Calculated properties

Calculations on gaseous AlMe2(NHtBu) (name: (tert-butylamido)dimethylaluminium) with ωB97M-V//ωB97X-D3(BJ) (remark: the ion is at best metastable) yield a share of the extra electron's orbital in the relaxed anion that lies outside the free atoms' occupied shells of 24 % and a root-mean-square radius of the extra electron's orbital in the relaxed anion of 2.9 Å.
With HISS, we obtain for the point defect B_{Si} in alpha-quartz SiO₂ (total magnetic moment 2 μB for q = +1 and 1 μB for q = 0, metastable configuration at q = 0) (remark: the same atoms are lower as another defect; from an extrapolated curve; such values missed their lab check) a relaxation energy (charge +1, from the geometry of charge 0) of 1.64 eV and a Huang Rhys factor (charge +1, from the geometry of charge 0) of 33.
Calculations on an O atom (bonded to 3 Ga; 3.03 Å from the defect) at an O vacancy (charge +2; the missing O was bonded to 3 Ga; nearest metals Ga at 1.8 Å, Ga at 2.1 Å, Ga at 2.3 Å, In at 2.8 Å and Ga at 3.3 Å) in amorphous 1:4:1 indium-gallium-zinc oxide with LAK on r2SCAN geometries (remark: such values missed their lab check; a learned potential made the glass; includes a lasting rearrangement of the glass) yield a quadrupole coupling C_Q of ¹⁷O of -4.67 MHz.
Calculations on the reaction CH3C(CH3)OH* → CH3C(CH2)OH* + H* on Ir(111) with harmonic transition-state theory on RPBE//rev-vdW-DF2 yield a log10 of the forward rate constant in s⁻¹ (200 °C) of 7.6, a log10 of the forward rate constant in s⁻¹ (300 °C) of 8.5, a log10 of the forward rate constant in s⁻¹ (400 °C) of 9.1 and a log10 of the backward rate constant in s⁻¹ (300 °C, per site at unit coverages) of 6.2.
With transition-state theory on rev-vdW-DF2//r2SCAN+rVV10 (no better than guessing on published processes), we obtain for the initial uptake of MoCl5 after the inhibitor butanal (100 Pa; a layer with a one-molecule gap in each cell wherever it stays) on clean (0001) surface of ruthenium in comparison with amorphous SiO₂ bearing 4.1 OH per square nanometer (precursor supplied at 10 Pa) (remark: this method missed its lab check on sticking probabilities; first steps on ideal surfaces, not a film's selectivity; one patch of a glass that a learned potential made; the slab has a lower form; this approach missed its lab check on selectivity; uptake on Ru(0001) may be too high; uptake on SiO2 may be too low) a log10 of the uptake rate on Ru(0001) over that on SiO2 (250 °C) of 2.0, a log10 of the uptake rate on Ru(0001) over that on SiO2 (400 °C) of 2.5 and a log10 of the uptake rate on Ru(0001) over that on SiO2 (550 °C) of 2.8.
With PBEsol ΔSCF on r2SCAN+rVV10 geometries, we obtain for a Cl atom (in Cl3Si; bonded to Si, and to 2 Mo of the surface) of the adsorbed product of the step SiCl4 → SiCl3* + Cl* on bare Mo(110) slab (adsorption density 0.89 nm⁻²) (remark: its lab check passed, but had no case like this; the product may have lower forms) a core-level Cl 2p3/2 binding energy (from the Fermi level, calibrated to one measured line) of 199.47 eV.
With scalar-relativistic ωB97M-V, we obtain for the Zn–Pb pair (neutral atoms, isolated) (lowest state found, E(AB) − E(A) − E(B)) (remark: not checked against measurements; lacks spin-orbit coupling, which matters here) an interaction energy (1.8 Å apart) of 5.989 eV, an interaction energy (2 Å apart) of 2.162 eV, an interaction energy (2.2 Å apart) of 0.483 eV and an interaction energy (2.4 Å apart) of -0.209 eV.
With r2SCAN+rVV10, we obtain for the reaction Mo(MeCp)(CO)2(NO) → O* + C8H7MoNO2* (Mo(MeCp)(CO)2(NO) = dicarbonyl(methylcyclopentadienyl)(nitrosyl)molybdenum) at a full inhibitor layer of acetic acid (bound by AcOH → C2H3O2* + ½ H2; 7.4 per nm²), less one molecule per cell, on bare W(110) (1.48 nm² cell) a reacting N-O distance at the transition state of 1.61 Å, a reacting N-W distance at the transition state of 3.39 Å and a reacting O-W distance at the transition state of 1.82 Å.
With B2GP-PLYP-D3(BJ)//ωB97X-D3(BJ), we obtain for gaseous WSCl (name: chlorosulfidotungsten) (remark: not checked against measurements; a ground state's spin is unsure) an adiabatic electron affinity of 2.10 eV and an anion vertical detachment energy of 2.21 eV.
Calculations on Fe diffusion along the Σ9 (221)[1-10] symmetric tilt grain boundary in fcc Cu with r²SCAN (remark: this method missed its lab check) yield a migration barrier of the pair of substitutional Fe and a vacancy on Cu sites (along [1-10]) of 0.52 eV, a migration barrier of the pair of substitutional Fe and a vacancy on Cu sites (along [11-4]) of 0.54 eV, a migration barrier of the Fe interstitial or interstitialcy (along [1-10]) of 0.41 eV and a migration barrier of the Fe interstitial or interstitialcy (along [11-4]) of 0.60 eV.
Calculations on HCN* dissociation to CN* + H* on the NiSi(111) surface exposing both Ni and Si with RPBE//rev-vdW-DF2 (remark: not checked against measurements) yield a reaction energy (each species adsorbed separately) of 0.12 eV.
Calculations on the (41-52) twin boundary in hcp Ru with r²SCAN yield a radius of the largest interstitial hole, to the nearest nucleus of 2.28 Å.
With PBEsol + Boltzmann transport with a constant mean free path, we obtain for Zr₂InN MAX phase (r2SCAN-relaxed structure) (remark: not checked against measurements) a transverse orbital magnetoresistance Δρ/ρ (averaged over three axes, with field times mean free path at 100 T nm) of 1.9 %, a transverse orbital magnetoresistance Δρ/ρ (averaged over three axes, with field times mean free path at 1000 T nm) of 47 %, a longitudinal orbital magnetoresistance Δρ/ρ (averaged over three axes, with field times mean free path at 100 T nm) of 0.66 % and a longitudinal orbital magnetoresistance Δρ/ρ (averaged over three axes, with field times mean free path at 1000 T nm) of 12 %.
Calculations on the reaction C4H12NOSi* + H* → C4H13NOSi at a full inhibitor layer of bis(dimethylamino)dimethylsilane (bound by SiMe2(NMe2)2 + H* → SiC4H12N* + C2H7N; 1.7 per nm²) on amorphous HfO₂ with 6.7 OH/nm² (simulation cell cross-section 1.19 nm²) with transition-state theory on ωB97M-V//r2SCAN+rVV10 (remark: r2SCAN+rVV10 missed its lab check on layers' densities and losses; one patch of a glass that a learned potential made) yield a log10 of the net rate per site in s⁻¹, ignoring competing reactions (150 °C) of -11.9, a log10 of the net rate per site in s⁻¹, ignoring competing reactions (250 °C) of -6.0, a log10 of the net rate per site in s⁻¹, ignoring competing reactions (350 °C) of -2.0 and a log10 of the net rate per site in s⁻¹, ignoring competing reactions (450 °C) of 0.9.
With r²SCAN, we obtain for Zn-Si co-doped h-BN-like AlN (12.5% Zn, 12.5% Si of cation sites), constrained to be planar (stress-free, Al₃₆Zn₆Si₆N₄₈ SQS supercell, one configuration) (remark: not checked against measurements) an energy relative to the wurtzite phase of 298.2 meV per formula unit.
With harmonic transition-state theory on rev-vdW-DF2, we obtain for H atom transfer from adsorbed CH₃CHCH to the Si-terminated NiSi₂(111) surface, leaving CH₃CCH* (remark: this method missed its lab check on barriers) a log10 of the forward rate constant in s⁻¹ (200 °C) of -0.7, a log10 of the forward rate constant in s⁻¹ (300 °C) of 1.5, a log10 of the forward rate constant in s⁻¹ (400 °C) of 3.0 and a log10 of the backward rate constant in s⁻¹ (300 °C, per site at unit coverages) of 5.3.
Calculations on atomic Al adsorbed on Al/Sc-terminated Al3Sc(111) precovered with 13.8 Al per nm² (cell cross-section 1.16 nm^2) with rev-vdW-DF2 (remark: this method missed its lab check on clean surfaces) yield a formation energy (against Al(s)) of 0.31 eV and a change in adsorption energy from the clean surface (positive if weaker) of 0.26 eV.
With HSE06 ΔSCF on r2SCAN+rVV10 geometries, we obtain for a C atom (in C9H24HfN3; bonded to 2 H, N and C; one of 3 alike) of the adsorbed product of the step N-H* + Hf(NEtMe)4 → N-Hf(NEtMe)3* + HNEtMe on NH₂/NH-terminated β-Si₃N₄(0001) with 6.0 NH₂ nm⁻² and 6.0 NH nm⁻² (adsorption density 0.67 nm⁻²) (remark: its lab check passed, but had no case like this; the product may have lower forms) a core-level C 1s binding energy (from the vacuum level of the adsorbate-free surface, calibrated to one measured line) of 289.46 eV.
With GGA-PBEsol, we obtain for the Hᵢ–N_{Ge} complex in diamond-cubic Ge (Fd3̄m) (trigonal C_3v center with net charge 0, cell parameters taken from experiment) a bond length H-N (at the defect, 64-site cell, one k-point) of 1.071 Å.
Calculations on wurtzite AlN with Mg on 16.7% of the cation sites and Si on 16.7% of the cation sites (stress-free, one quasi-random Al32Mg8Si8N48 cell) with r2SCAN+rVV10 (remark: this method missed its lab check) yield an electromechanical coupling kt² of 6.7 %.
Calculations on wurtzite GaN with Mg on an Ga site and O on an N site, paired, at the 180° domain wall on (101̄0) (zigzag-type inversion domain wall (IDB*), charge 0, defect occupying (0.333, 0.667, 0) and (0.333, 0.667, -0.5) of the non-polar reference cell, one per 99 Å² of wall) with LDA on r2SCAN+rVV10 geometries (remark: not checked against measurements) yield a binding energy to the wall (positive if they attract) of -0.031 eV and a size of its energy difference between the two domains of 0.470 eV.
With PBEsol (partly with r2SCAN force constants) + T-matrix and Boltzmann transport, we obtain for the point defect O_{N} in wurtzite AlN (charge state -1, off-center O, free-carrier scattering neglected, defect concentration 1×10²⁰ cm⁻³, directionally averaged) (remark: the same calculation in r2SCAN missed its lab check on dopants that give free carriers; the defect's scattering is probably a little low) a lattice thermal conductivity at 300 K (with only the defect's force-constant change) of 113 W/(m K).
Calculations on the reaction O-H* + Hf(NMe2)4 → O-Hf(NMe2)3* + HNMe2 (Hf(NMe2)4 = tetrakis(dimethylamido)hafnium) at a full inhibitor layer of acetylacetone (enol) (bound by Hacac + OH* → C5H7O2* + H2O; 3.1 per nm²) on amorphous Ta₂O₅ with 4.7 OH/nm² (simulation cell cross-section 1.27 nm²) with r2SCAN+rVV10 (remark: not checked against measurements; from a constrained structure, not a true saddle; one patch of a glass that a learned potential made; the slab has a lower form) yield a transition-state energy (relative to the separated reactants) of -0.54 eV and an activation barrier (from the adsorbed state) of 0.31 eV.
Calculations on a free-standing (0001) film of 10 cation layers cut from layered hexagonal (P63/mmc) ZnO (indices defined for lattice constants 3.4, 3.4, 4.4 Å, nothing adsorbed) with r2SCAN+rVV10 (remark: not checked against measurements; the k-mesh can miss a band edge) yield an ionisation energy (mean of both faces) of 5.76 eV, an electron affinity (mean of both faces) of 4.20 eV and a calculated band gap (counting any surface states) of 1.57 eV.